Simulation summary

TiTaMo6 (Amm2) was studied in HSE, where its bulk modulus equals 255 GPa. Ca2ThTe3S (Amm2) was studied in GGA-PBEsol, where its bulk modulus equals 31 GPa. La2Pd3NiAl2 (P3m1, trigonal) was studied in GGA-PBEsol, where its bulk modulus equals 91 GPa. NbPt2 (Cmcm, orthorhombic) was studied in SevenNet-0 (machine-learned potential), where its bulk modulus equals 191 GPa. Within HSE, Mo3W3Pt2 (C2, monoclinic) is found to have a bulk modulus of 297 GPa. Within r²SCAN, BaCaMo2O8 (I-4, tetragonal) is found to have a bulk modulus of 71 GPa. Within PET-OMAD-S+D3(BJ) (machine-learned potential), Sr2ZnNBi (P21/m, monoclinic) is found to have a bulk modulus of 50 GPa. Within GGA-PBEsol, Ga3SbN3As (P3m1) is found to have a bulk modulus of 118 GPa. Within SevenNet-l3i5+D3(BJ) (machine-learned potential), MgCdGe2P3As (P1, triclinic) is found to have a bulk modulus of 68 GPa. Within GGA-PBEsol, Ti2MoRu (P4/mmm) is found to have a bulk modulus of 209 GPa. NbAu (Cmme, orthorhombic) was studied in GGA-PBEsol, where its bulk modulus equals 186 GPa. Within PET-OMat-S+D3(BJ) (machine-learned potential), YInS3 (Cmc21, orthorhombic) is found to have a bulk modulus of 37 GPa.